First-principles data

## clean GaAs(001)-c(4×4)β, neutral P atom on As's site, 1.28 nm² cell
HSE06-D3(BJ)//r2SCAN+rVV10 results
remark: r2SCAN+rVV10 missed its lab check
segregation energy from the eighth atomic layer to the top atomic layer (negative if favourable): 0.38 eV
segregation energy from the eighth atomic layer to the second atomic layer (a fourfold site next to two anions) (negative if favourable): 0.09 eV
segregation energy from the eighth atomic layer to the second atomic layer (a threefold site next to one anion) (negative if favourable): 0.24 eV
segregation energy from the eighth atomic layer to the fourth atomic layer (negative if favourable): -0.10 eV
segregation energy from the eighth atomic layer to the sixth atomic layer (negative if favourable): 0.01 eV

## bare GaAs(001)-c(4×4) (β structure), neutral Sb atom on As's site, 1.28 nm² surface cell
ωB97M-V//r2SCAN+rVV10 results
remark: r2SCAN+rVV10 missed its lab check
segregation energy from the eighth atomic layer to the top atomic layer (negative if favourable): -0.81 eV
segregation energy from the eighth atomic layer to the second atomic layer (a fourfold site next to two anions) (negative if favourable): -0.36 eV
segregation energy from the eighth atomic layer to the second atomic layer (a threefold site next to one anion) (negative if favourable): -0.48 eV
segregation energy from the eighth atomic layer to the fourth atomic layer (negative if favourable): -0.20 eV
segregation energy from the eighth atomic layer to the sixth atomic layer (negative if favourable): 0.04 eV

## H-terminated Ge(111), neutral P atom on Ge's site, 1.25 nm² surface cell
r2SCAN+rVV10 results
remark: this method missed its lab check
segregation energy from the eighth atomic layer to the top atomic layer (negative if favourable): -0.16 eV
segregation energy from the eighth atomic layer to the second atomic layer (negative if favourable): -0.03 eV
segregation energy from the eighth atomic layer to the third atomic layer (negative if favourable): -0.01 eV
segregation energy from the eighth atomic layer to the fourth atomic layer (negative if favourable): 0.03 eV
segregation energy from the eighth atomic layer to the top atomic layer, with that site's H gone to the gas as ½ H2 (negative if favourable): -0.89 eV

## H-covered Si(111), neutral C atom on Si's site, 1.15 nm² cell
r2SCAN+rVV10 results
remark: this method missed its lab check
segregation energy from the eighth atomic layer to the top atomic layer (negative if favourable): -0.89 eV
segregation energy from the eighth atomic layer to the second atomic layer (negative if favourable): -0.65 eV
segregation energy from the eighth atomic layer to the third atomic layer (negative if favourable): -0.27 eV
segregation energy from the eighth atomic layer to the fourth atomic layer (negative if favourable): -0.08 eV